Q: What does DFT-HSE06 give for cubic LiZrPtAl (F-43m)?
A: The calculated band gap is 1.8 eV.

Task: estimate the DFT-r2SCAN result for MnAuAl2 (P4/mmm).
Answer: resistivity times mean free path along worst axis 16.1 ×10⁻¹⁶ Ω m²